Within harmonic transition-state theory on optB88-vdW//rev-vdW-DF2, the reaction Ir(acac)(CO)2* → Ir(CH3C(O)CC(CH3)O)(CO)2* + H* on Ir(211) precovered with 5.5 H per nm² (1.82 nm² cell, acac: acetylacetonate) (remark: the same calculation in rev-vdW-DF2 missed its lab check on clean surfaces' barriers; an adsorbed state may be short-lived; the barrier may be far too high, as the path may not begin at the reactant's lowest pose; may be too fast, as any rise to the separated fragments isn't counted) is found to have a log10 k_fwd (s⁻¹) at 200 °C of 6.9, a log10 k_fwd (s⁻¹) at 300 °C of 8.1 and a log10 k_fwd (s⁻¹) at 400 °C of 9.0.

Within harmonic transition-state theory on optB88-vdW//rev-vdW-DF2, the reaction RuCp2* → Ru(Cp)* + (Cp)* on Ru(0001) precovered with 7.5 CO per nm² (1.59 nm² cell) (remark: the same calculation in rev-vdW-DF2 missed its lab check on clean surfaces' barriers; DFT didn't follow the whole path; may be too fast, as any rise to the separated fragments isn't counted) is found to have a log10 k_fwd (s⁻¹) at 200 °C of 0.9, a log10 k_fwd (s⁻¹) at 300 °C of 3.0 and a log10 k_fwd (s⁻¹) at 400 °C of 4.4.